Calculations on the (010) surface of α-SnS (Pnma) (6.0 Å film) with revPBE yield an ionization energy of 5.02 eV. In experiments on SnS (Pnma), the ionisation energy is 4.71 eV (single crystal, 300 K, XPS).

With DFT-LDA, we obtain for the (11-20) surface of SnSi5 (#156) (slab thickness 8.0 Å, H-passivated) an ionization energy of 4.76 eV.

Calculations on the (11-20) surface of HgCdSSe (#160) (film 4.3 angstroms in thickness) with PBE+D3 yield an ionization energy of 5.53 eV.

Calculations on the (11-20) surface of Li3AgPCl (R3m) (7.1 Å film) with HSE06@PBE yield an ionization energy of 4.97 eV.

With DFT (PBEsol), we obtain for the (11-20) surface of GeSi3C3Sn (#160) (film 8.4 angstroms in thickness) an ionization energy of 4.52 eV.

Calculations on the (11-20) surface of In2PAs (P3m1) (8.4 Å film) with DFT (PBE) yield an ionization energy of 5.22 eV.

With DFT (PBEsol), we obtain for the (100) surface of Zn4CdSSe4 (#44) (film 4.0 angstroms in thickness) an ionization energy of 5.82 eV.

With PBE+D3(BJ), we obtain for the (11-20) surface of ZnCdO2 (#160) (film 5.1 angstroms in thickness) an ionization energy of 5.75 eV.

Calculations on an atomically thin sheet of SnGeBi4S8 (#12) (2 ML) with DFT-LDA yield an ionization energy of 6.37 eV.

With r²SCAN+rVV10, we obtain for the (11-20) surface of PbCdSeTe (R3m) (4.3 Å film) an ionization energy of 5.26 eV.

Calculations on an atomically thin sheet of Ge4H with revPBE+D3(BJ) yield an ionization energy of 4.32 eV.

With DFT (PBEsol), we obtain for the (11-20) surface of Nb2LiKSe4 (#164) (film 7.0 angstroms in thickness) an ionization energy of 3.32 eV.

With DFT (PBEsol), we obtain for the (110) surface of B1 lead sulfide (film 4.2 angstroms in thickness) an ionization energy of 4.71 eV. Measurements on PbS (Fm-3m) find an ionisation energy of 5 eV (photoemission threshold).

Calculations on the (11-20) surface of Zn3MgO4 (#156) (film 6.6 angstroms in thickness) with PBE+D3 yield an ionization energy of 6.00 eV.

With PBE+D3(BJ), we obtain for an atomically thin sheet of BiSbS3 (#160) (2 ML) (remark: doubtful) an ionization energy of 5.80 eV.

Calculations on the (0001) surface of α-quartz silica (film 7.4 angstroms in thickness) with RPBE+D3 yield an ionization energy of 8.33 eV. In the lab, SiO2 (amorphous) shows an ionisation energy of 9.4 eV.

Calculations on the (11-20) surface of Ga2PAs (P3m1) (5.9 Å film) with DFT (PBEsol) yield an ionization energy of 5.46 eV.

Calculations on an atomically thin sheet of Sn3H (H → F in the outermost H layer) with HSE06 hybrid DFT (remark: doubtful: the k-points may have missed a band edge, or a crossing of bands) yield an ionization energy of 7.29 eV.

Calculations on an atomically thin sheet of In4Se3S (#12) (2 ML) with r²SCAN+D3(BJ) yield an ionization energy of 5.99 eV.

With PBE0@PBE, we obtain for the (100) surface of LiBaTeF (#129) (film 4.5 angstroms in thickness) an ionization energy of 5.69 eV.

Calculations on the (010) surface of ZnBi (Pbca) (8.1 Å film) with DFT (PBE) yield an ionization energy of 4.31 eV.

Calculations on the (11-20) surface of MgCdZn3S5 (R3m) (5.8 Å film) with DFT-LDA yield an ionization energy of 6.26 eV.

Calculations on the (10-10) surface of wurtzite zinc telluride (#186) (film 3.7 angstroms in thickness) with DFT (PBEsol) yield an ionization energy of 5.38 eV. Experiment gives ZnTe (phase not stated) an ionisation energy of 5.76 eV (photothreshold).

With HSE06@PBE, we obtain for the (11-20) surface of Ga3InP4 (#156) (film 5.9 angstroms in thickness) an ionization energy of 6.02 eV.